Calculated properties

r2SCAN+rVV10 gives La<sub>3</sub>O<sub>4</sub>At (P4/mmm, tetragonal) an onset of strong absorption (10 per μm) of 4.399 eV, a reflectance at 589 nm of 14.90 %, a refractive index at 589 nm of 2.257, an extinction coefficient at 589 nm of 0.000, a refractive index at 193 nm of 2.215 and an extinction coefficient at 193 nm of 1.593.
r2SCAN meta-GGA gives In<sub>4</sub>Al<sub>2</sub>Sb<sub>3</sub>As<sub>3</sub> (P-4m2, tetragonal) (-2.4% equibiaxial strain in (001)) an onset of strong absorption (10 per μm) of 1.942 eV, a reflectance at 589 nm of 36.50 %, a refractive index at 589 nm of 3.935, a refractive index at 193 nm of 0.948 and an extinction coefficient at 193 nm of 2.342.
DFT (PBEsol) predicts that InAl<sub>3</sub>As<sub>3</sub>P (Amm2, orthorhombic) ([100]–[001] shear strain: +1.5%) has an onset of strong absorption (10 per μm) of 2.336 eV, a reflectance at 589 nm of 35.51 %, a refractive index at 589 nm of 3.930, an extinction coefficient at 589 nm of 0.265, a refractive index at 193 nm of 1.118 and an extinction coefficient at 193 nm of 2.557.
When N2 (solid) at ambient pressure is measured, the refractive index is 1.22 (4 K). r2SCANh gives N (Immm) (at 4.5 GPa) an onset of strong absorption (10 per μm) of 8.832 eV, a reflectance at 589 nm of 4.417 %, a refractive index at 589 nm of 1.532, an extinction coefficient at 589 nm of 0.000, a refractive index at 193 nm of 1.671 and an extinction coefficient at 193 nm of 0.000.